First-principles data

At the r2SCAN meta-GGA level, Y5Ge2O12 in C2/m shows a bulk elastic modulus of 168 GPa.